Calculations on one Cl2 molecule in amorphous SiO2 of ordinary density, built by bond switching (at one cell's lowest site, centred 3.1 Å from the nearest atom of the undisturbed glass, closest contact Cl to O 2.68 Å) with r2SCAN+rVV10 (remark: not checked against measurements; the glass is a bond-switching model) yield an incorporation energy relative to the isolated gas species (negative if bound) of -0.60 eV and a zero-point energy correction to the solution energy of 0.02 eV.
With HSE06 hybrid DFT, we obtain for a substitutional lanthanum impurity at the hafnium site adjacent to a substitutional lanthanum impurity at the hafnium site in monoclinic hafnium oxide (charge -1, spin 1/2, about C1 symmetry, nucleus: La with 7 O at 2.20 to 2.54 Å, part of the defect, 2.54 Å from the atom with the most spin) (remark: this charge is never the stable one) a N↑ − N↓ in the atom's Voronoi cell of 0.004 electrons, a local s-channel spin population (PAW-sphere projection) of 0.001 electrons, a net p-electron spin within the atom's projector augmented-wave sphere of 0.005 electrons and a d contribution to the site's PAW-sphere spin magnetisation of -0.003 electrons.